First-principles data

Q: What does HSE06 give for interstitial molecular O2 in amorphous indium zinc oxide (In:Zn = 1:3) (void-adjacent site average) (remark: a learned potential made the glass; not checked against measurements, and a related check on crystals missed)?
A: The defect correlation energy U_eff is 0.51 eV.

Task: estimate the HSE06 result for a Ga vacancy near the Al2O3/In0.5Ga0.5As(110) interface (9.1 Å into In0.5Ga0.5As from interface 2, lower (110) face of In0.5Ga0.5As against Al2O3, site bonded to 4 As) (remark: one site in one model; the defect moves or rebonds away from this site; this method missed its lab check).
Answer: effective correlation energy U_eff at charge state +2 -0.58 eV, effective correlation energy U_eff at charge state +1 1.30 eV, effective correlation energy U_eff at charge state 0 -0.24 eV and effective correlation energy U_eff at charge state -1 -0.34 eV

Task: estimate the HSE06 result for an O vacancy near the interface of HfO2 on Ga-terminated GaAs(001) (0.4 Å into the amorphous HfO2 from interface 2, the lower cation-terminated (001) face of GaAs against HfO2, at a site bonded to 2 Ga + 1 Hf) (remark: one site in one model; a lower structure may be missing; this method missed its lab check).
Answer: effective correlation energy U_eff at charge state +1 -0.60 eV

Task: estimate the r2SCAN result for amorphous indium zinc oxide (1:5 In:Zn) with one O replaced by N (O site, d(O–Zn) = 2.08, 2.08 Å and d(O–In) = 2.20, 2.31 Å in the pristine structure) (remark: a learned potential made the glass; not checked against measurements, and a related check on crystals missed; a single hole may be bound too weakly; one site in one model; includes a lasting rearrangement of the glass).
Answer: defect correlation energy U_eff 0.01 eV

Q: What does r2SCAN give for a Ga vacancy near the interface of pseudomorphic Al0.25Ga0.75N on GaN(0001) (4.2 Å into the GaN from interface 2, the N face, (000-1), of GaN against Al0.25Ga0.75N, at a site bonded to 4 N) (remark: one site in one model; the defect moves or rebonds away from this site; includes a wider rearrangement of the stack; the same calculation in HSE06 missed its lab check)?
A: The effective correlation energy U_eff at charge state +3 is 0.75 eV.

Q: What does TASK give for V_P near the interface of Al2O3 with the In-terminated (001) face of InP (7.9 Å into the InP from interface 2, the lower cation-terminated (001) face of InP against Al2O3, at a site bonded to 4 In) (remark: one site in one model; the same calculation in HSE06 missed its lab check)?
A: The effective correlation energy U_eff at charge state +2 is -0.42 eV, the effective correlation energy U_eff at charge state +1 is 1.19 eV and the effective correlation energy U_eff at charge state 0 is -0.26 eV.

Q: What does HISS give for a single Ge vacancy in the near-interface region of Al2O3 on (001)-oriented Ge (in Ge, d = 4.7 Å from interface 1 (top Ge(001) face/Al2O3), site CN = 4 (Ge)) (remark: one site in one model; not converged with the cell's size; the same calculation in HSE06 missed its lab check)?
A: The effective correlation energy U_eff at charge state 0 is 0.32 eV, the effective correlation energy U_eff at charge state -1 is -0.21 eV and the effective correlation energy U_eff at charge state -2 is 0.69 eV.

Q: What does TASK give for interstitial O near the interface of amorphous Al2O3 on amorphous InGaZn4O7 (6.7 Å into the amorphous InGaZn4O7 from interface 1, bonded to 2 O at charge +2, bonded to 1 Ga + 1 In + 2 Zn at charge -2) (remark: one site in one model; the same calculation in HSE06 missed its lab check)?
A: The effective correlation energy U_eff at charge state +1 is 0.41 eV, the effective correlation energy U_eff at charge state 0 is 0.44 eV and the effective correlation energy U_eff at charge state -1 is -0.16 eV.

Q: What does r2SCAN give for an Al vacancy near the pseudomorphic Al0.5Ga0.5N/GaN(0001) interface (3.5 Å into Al0.5Ga0.5N from interface 2, N-face GaN (000-1) / Al0.5Ga0.5N, 4-fold N coordination) (remark: one site in one model; a broken-symmetry spin state; the same calculation in HSE06 missed its lab check)?
A: The effective correlation energy U_eff at charge state 0 is 0.91 eV.

Task: estimate the TASK result for an O vacancy near the SiO2/polar-Al0.25Ga0.75N interfaces (N-face (000-1) Al0.25Ga0.75N/a-SiO2 interface 2, site 2.7 Å into the SiO2, bonded to 2 Si) (remark: one site in one model; includes a wider rearrangement of the stack; not converged with the cell's size; the same calculation in HSE06 missed its lab check).
Answer: effective correlation energy U_eff at charge state +1 -1.77 eV

Q: What does HSE06 give for a Ge vacancy near the interface between SiO2 and relaxed Si0.25Ge0.75(001) (distance into Si0.25Ge0.75 from interface 2: 2.1 Å, first coordination shell of 2 Ge and 2 Si) (remark: one site in one model; the carrier is trapped on other atoms nearby; not converged with the cell's size; this method missed its lab check)?
A: The effective correlation energy U_eff at charge state 0 is 0.42 eV and the effective correlation energy U_eff at charge state -1 is 0.40 eV.

Task: estimate the HISS result for extra O atom at an interstitial site near the amorphous HfO2/amorphous In2O3 interface (d = 2.5 Å from interface 1 into a-HfO2, first shell: 2 Hf / 1 O (charge +2), 3 Hf (charge -2)) (remark: one site in one model; its depth differs with its charge; the same calculation in HSE06 missed its lab check).
Answer: effective correlation energy U_eff at charge state +1 -1.13 eV

Task: estimate the DD-PBE0 result for O interstitial in amorphous In-Ga-Zn-O (In:Ga:Zn = 2:1:2) (site whose relaxed q = 0 state is a peroxy group, bonds in Å: first O to Zn 1.95 and In 2.14, second O to In 2.17 and 2.34) (remark: a learned potential made the glass; not checked against measurements, and a related check on crystals missed; a single hole may be bound too weakly; one site in one model).
Answer: defect correlation energy U_eff -0.79 eV

Q: What does HSE06 give for a Si vacancy near the interface of coherently strained Ge on Si(001) (Si side of interface 1, 4.8 Å in, site bound to 4 Si) (remark: one site in one model; this method missed its lab check)?
A: The effective correlation energy U_eff at charge state -1 is 0.10 eV.

Q: What does TASK give for interstitial H near the interface of amorphous Al2O3 on monolayer MoS2 (0.1 Å into the monolayer MoS2 from interface 2, bonded to 1 O at charge +1, bonded to 1 Al at charge -1) (remark: one site in one model; includes a wider rearrangement of the stack; not converged with the cell's size; its depth differs with its charge; the same calculation in HSE06 missed its lab check)?
A: The effective correlation energy U_eff at charge state 0 is -1.18 eV.

Task: estimate the r2SCAN result for Zn on Hf's site near the interface of amorphous HfO2 on amorphous In3GaZn2O8 (0.9 Å into the amorphous HfO2 from interface 2, at a site bonded to 8 O) (remark: one site in one model; includes a wider rearrangement of the stack; involves a charge at which the stack's own anions bond to each other; the same calculation in HSE06 missed its lab check).
Answer: effective correlation energy U_eff at charge state 0 0.70 eV and effective correlation energy U_eff at charge state -1 -0.23 eV

Q: What does r2SCAN give for In replacing Hf near the interface of an amorphous HfO2 layer on amorphous InGa3Zn2O8 (6-coordinated site (all O) in amorphous HfO2, 0.6 Å away from interface 2) (remark: one site in one model; includes a wider rearrangement of the stack; involves a charge at which the stack's own anions bond to each other; not converged with the cell's size; the same calculation in HSE06 missed its lab check)?
A: The effective correlation energy U_eff at charge state 0 is -0.74 eV.

Task: estimate the TASK result for W_Si close to the Si4O5N2–Si(001) interface (distance to interface 2 = 1.4 Å, in a-Si4O5N2, nearest neighbors 1 × N, 3 × O) (remark: one site in one model; includes a wider rearrangement of the stack; the same calculation in HSE06 missed its lab check).
Answer: effective correlation energy U_eff at charge state +1 1.27 eV

Task: estimate the TASK result for a Si vacancy near the SiO2/4H-SiC(11-20) interface (0.7 Å from interface 2 inside the 4H-SiC, coordinated by 3 C and 1 O) (remark: one site in one model; the defect moves or rebonds away from this site; includes a wider rearrangement of the stack; its rebonding leaves an atom further out short of a bond; a broken-symmetry spin state; the same calculation in HSE06 missed its lab check).
Answer: effective correlation energy U_eff at charge state 0 -0.95 eV and effective correlation energy U_eff at charge state -1 1.03 eV

Q: What does TASK give for an N vacancy near the Si3N4/polar-Al0.25Ga0.75N interfaces (amorphous Si3N4 on Al0.25Ga0.75N(0001) (metal polarity), interface 1, 5.0 Å into the Si3N4, Si coordination 3) (remark: one site in one model; includes a wider rearrangement of the stack; the carrier is trapped on other atoms nearby; its rebonding leaves an atom further out short of a bond; the same calculation in HSE06 missed its lab check)?
A: The effective correlation energy U_eff at charge state +2 is -0.68 eV.

Q: What does r2SCAN give for interstitial O near the SiO2/GaN interfaces on both polar faces (0.1 Å into GaN, measured from its Ga-face (0001) junction with SiO2 (interface 1), Si coordination 2 at defect charge 0, Ga coordination 2 at defect charge -2) (remark: one site in one model; the defect moves or rebonds away from this site; the same calculation in HSE06 missed its lab check)?
A: The effective correlation energy U_eff at charge state -1 is 0.33 eV.

Q: What does r2SCAN give for a Ga vacancy near the Al2SiO5/GaN(0001) interface (GaN side of interface 1, the Ga-face (0001) of GaN facing Al2SiO5, 6.1 Å in, 4 N neighbours) (remark: one site in one model; the same calculation in HSE06 missed its lab check)?
A: The effective correlation energy U_eff at charge state -1 is 0.39 eV and the effective correlation energy U_eff at charge state -2 is 0.41 eV.

Task: estimate the TASK result for interstitial H near the interface of nitrided SiO2 on Si0.75Ge0.25(110) strained to Si (9.5 Å from interface 1 inside Si0.75Ge0.25, charge-dependent bonding: 2 Si at +1, 1 Si at -1) (remark: one site in one model; the same calculation in HSE06 missed its lab check).
Answer: effective correlation energy U_eff at charge state 0 -0.29 eV

Q: What does HSE06 give for O interstitial near the HfSiO4–Si(001) interface (HfSiO4 on the lower Si(001) face, interface 2, 0.5 Å into the Si, bonded to 3 Si for q = +2, to 2 Si for q = -2) (remark: one site in one model; its rebonding leaves an atom further out short of a bond; not converged with the cell's size; its depth differs with its charge; this method missed its lab check)?
A: The effective correlation energy U_eff at charge state 0 is 6.23 eV.